DFT-r2SCAN run on In-Ga-Zn oxide (amorphous, 2:1:1 metal atomic ratio), O atom (bonded to 3 In and 1 Ga; 3.07 Å from the defect) at interstitial H (charge +1; as a hydroxyl; nearest metals Zn at 2.4 Å, Ga at 2.5 Å, In at 2.7 Å, Zn at 2.8 Å and Ga at 3.1 Å) (remark: such values missed their lab check; a learned potential made the glass) finished: ¹⁷O C_Q = 3.32 MHz, EFG asymmetry parameter η = 0.24
DFT-HSE06 run on hexagonal La2O3 (P-3m1), F on O's site, charge 0, spin 1/2, on the O site with 6 La at a mean 2.73 Å, about C3v symmetry, nucleus: La with 7 O at 2.31 to 2.76 Å, 3.97 Å from the atom with the most spin, mean of 3 alike (remark: hardly checked against measurements for such a metal; this charge is never the stable one; the defect's images may have set the spin's place; the orbital term is left out, and may be large; the isotropic part lacks core polarization) finished: ¹³⁹La A-tensor principal component (smallest in magnitude) = 13.9 MHz, middle eigenvalue of the ¹³⁹La hyperfine interaction tensor (ordered by absolute value) = 14.3 MHz, ¹³⁹La A-tensor principal component (largest in magnitude) = 15.0 MHz
transition-state theory on optB88-vdW//r2SCAN+rVV10 (no better than guessing on published processes) run on bare Ru(0001) versus methylated amorphous SiO2 (SiOCH model) with 2.8 Si-CH3 per nm² and 1.4 OH per nm², initial uptake of tricarbonyl(trimethylenemethane)ruthenium after the inhibitor 3-hexyne (100 Pa; a full layer wherever it stays), precursor at 10 Pa (remark: r2SCAN+rVV10 missed its lab check on sticking probabilities; first steps on ideal surfaces, not a film's selectivity; one patch of a glass that a learned potential made; the limits are for a further step that takes 1 s or no time; the slab may have a lower form; this approach missed its lab check on selectivity; uptake on Ru(0001) is rough; uptake on SiOCH may be too low) finished: lower bound on log10 of the ratio of uptake rates, Ru(0001) to SiOCH, at 250 °C = -11.3, lower bound on log10 of the ratio of uptake rates, Ru(0001) to SiOCH, at 350 °C = -9.6, upper bound of log_10(r_Ru(0001)/r_SiOCH), r = uptake rate, at 250 °C = -9.6, upper bound of log_10(r_Ru(0001)/r_SiOCH), r = uptake rate, at 350 °C = -6.1
LAK run on intermetallic Y2Pd2In (No. 127), r2SCAN structure finished: ρλ along the a axis at constant λ = 25.4 ×10⁻¹⁶ Ω m², resistivity–mean free path product for transport along c, constant-λ approximation = 15.7 ×10⁻¹⁶ Ω m², ratio λ/⟨σ⟩ of mean free path to direction-averaged conductivity (constant λ) = 21.1 ×10⁻¹⁶ Ω m²
PBEsol + non-self-consistent spin-orbit coupling on rescaled r2SCAN geometries run on Ru (No. 194), unsupported nanowire of diameter 1.21 nm with its axis along [2-1-10], made, 23 atoms per repeat, 300 K, current along the wire (remark: not checked against measurements; functionals differ widely on its moments; its moments gain little, and may vanish with more k-points) finished: ballistic electrical conductance for a chemical potential shift of -0.2 eV = 19.5 G₀, ballistic electrical conductance for a chemical potential shift of -0.1 eV = 19.5 G₀, ballistic electrical conductance for a chemical potential shift of +0.1 eV = 21.4 G₀, ballistic electrical conductance for a chemical potential shift of +0.2 eV = 22.7 G₀
PBEsol (partly with r2SCAN force constants) + T-matrix run on zinc-blende AlAs (F-43m), La on Al's site, neutral (remark: not checked against measurements; from a small supercell, whose images affect the defect strongly) finished: resonant frequency of phonon–defect scattering = 0.87 THz
HSE06-D3(BJ)//r2SCAN+rVV10 run on a-Ta2O5 slab with 4.7 surface OH per nm², reaction O-H* + HfCp2Cl2 → O-Hf(C5H5)Cl2* + CpH (HfCp2Cl2 = dichlorobis(cyclopentadienyl)hafnium), 1.27 nm² cell (remark: r2SCAN+rVV10 missed its lab check on barriers; one patch of a glass that a learned potential made; the slab has a lower form) finished: energy barrier with respect to the adsorbed state = 1.22 eV, saddle-point energy relative to the isolated reactants = -0.52 eV
harmonic transition-state theory on r2SCAN+rVV10//rev-vdW-DF2 run on surface step CoCl2* + SiCl3* → CoCl* + SiCl4* on the silicon-terminated (111) face of CoSi2 (remark: the same calculation in rev-vdW-DF2 missed its lab check on barriers; further bonds break past the saddle) finished: lg(kf/s⁻¹) at 200 °C, site-normalised, unit coverages = -1.6, lg(kf/s⁻¹) at 300 °C, site-normalised, unit coverages = 0.9, lg(kf/s⁻¹) at 400 °C, site-normalised, unit coverages = 2.7, log10 of the reverse rate constant in s⁻¹ at 300 °C, per site at unit coverages = 9.1